Calculations on Rh(C2H4)2(acac) adsorbed on Rh(211) precovered with 7.9 NH per nm² (1.78 nm² cell, acac: acetylacetonate) with rev-vdW-DF2 yield a maximum Rh–C bond distance in the adsorbate of 2.13 angstrom, a largest C-C bond length inside the adsorbate of 1.51 angstrom, a maximum Rh–O bond distance in the adsorbate of 2.07 angstrom and a maximum C–O bond distance in the adsorbate of 1.29 angstrom.